Simulation summary

We ran r2SCAN+U on the (011) surface of Na2TiCl4 (Pbam) (ending in NaCl over Cl) and found that its surface energy is 0.4 J/m2.
When a Si–H defect pair (Si_In–Hᵢ) in cubic indium phosphide (F4̄3m) is calculated with r2SCAN meta-GGA, the binding energy (positive if they attract) (Si_In(+1) + H_i(+1) → Si_In–H_i(+2)) is -0.17 eV and the binding energy (positive if they attract) (Si_In(+1) + H_i(-1) → Si_In–H_i(0)) is 0.92 eV.
We ran r2SCAN meta-GGA on the (001) ScHfSb surface (P4/nmm) (top layer Sc, then Sb) and found that its tensile surface stress averaged over directions is -0.4 N/m.
When a Mo interstitial (Moᵢ) in Y₂MoO₃(SeO₃)₃ (P1̄) (at the chemical potential limit most favorable to the defect) is calculated with r2SCAN with HSE06 band edges, the formation energy with Fermi level in mid gap is 5.22 eV.